EuO6SbSn (P312) | DFT-r2SCAN | nearest neighbours (Sb–O) 1.99 Å | nearest neighbours (Sn–O) 2.07 Å | nearest neighbours (Eu–O) 2.37 Å
NbTe4Zr (C2/m) | r2SCAN+rVV10 | nearest neighbours (Nb–Te) 2.83 Å | nearest neighbours (Zr–Te) 2.88 Å
IrLiSn4 (I4/mcm) | DFT-r2SCAN | nearest neighbours (Ir–Sn) 2.82 Å | nearest neighbours (Li–Ir) 2.85 Å
Ba2CaF6 (Immm) | DFT-r2SCAN | nearest neighbours (Ca–F) 2.38 Å | nearest neighbours (Ba–F) 2.63 Å